Calculated properties

Formula & Functional & Remark & Result \\
\hline
the reaction Mo(NH3)Cl2* → Mo(HCl)(NH2)Cl* on Mo/N-terminated β-Mo2N(001) & harmonic transition-state theory on r²SCAN+rVV10//rev-vdW-DF2 & the same calculation in rev-vdW-DF2 missed its lab check on barriers & log10 of the forward rate constant in s⁻¹ at 200 °C -4.7; log10 of the forward rate constant in s⁻¹ at 300 °C -1.7; log10 of the forward rate constant in s⁻¹ at 400 °C 0.5; log10 k$_r$ (s⁻¹) for the reverse reaction at 300 °C 10.1 \\
surface step BH$_2$OC(CH$_3$)(CHC(CH$_3$)(O))* → BHOC(CH$_3$)(CHC(CH$_3$)(O))* + H* on the Ru(10$\bar{1}$1) surface & harmonic transition-state theory on optB88-vdW//rev-vdW-DF2 & the same calculation in rev-vdW-DF2 missed its lab check on barriers; further bonds break past the saddle & log10 of the forward rate constant in s⁻¹ at 200 °C 13.0; log10 of the forward rate constant in s⁻¹ at 300 °C 13.0; log10 of the forward rate constant in s⁻¹ at 400 °C 13.0; log10 k$_b$ (s⁻¹ per site, unit coverages) at 300 °C 10.9; log10 of the reactive sticking coefficient at 300 °C 0.0 \\